{"formula": "Na4CuAgCl6", "sg": "Cmmm, No. 65", "xc": "DFT (LDA)", "remark": "doubtful: it includes the strain energy of another functional's geometry", "ΔH_mix relative to Na2AgCl3 (I4/mmm) and Na2CuCl3 (I4/mmm) [meV per atom]": 0.647}